Formula; Symmetry; System; Theory; DOS within ~0.2 eV of EF [states/eV per atom]
LaRhGe3; I4mm; (100) surface, 6.7 Å film; optB88-vdW; 0.367
AuCdSn2; P-3m1; (10-10) surface, 3.9 Å film; DFT-PBE; 0.524
VNbCO; R3m; (11-20) facet, 4.6 Å film; DFT-PBEsol; 0.624
Ga2Ta3; P4/mbm; -; DFT-PBE; 0.317